Calculated properties

Within r2SCAN meta-GGA, a neutral vacancy on the nitrogen sublattice (VN) in Sc2ZrN3 (Immm) is found to have a change in net magnetic moment per vacancy of 0.00 Bohr magnetons.
Within r²SCANh, trirutile Ta2VO6 is found to have a calculated minimum direct band gap of 1.33 eV, a crystallographic density Dx of 8.16 g/cc and a formation energy with respect to competing phases of -54 meV per atom.
Within r2SCAN meta-GGA, the (11-20) surface of ordered ZrW1.25Mo0.75 (R-3m) is found to have an E_surf of 3.04 J/m2.
Mo2In2C (P63/mmc) was studied in r2SCAN meta-GGA, where its atomic volume equals 16.6 Å3/atom.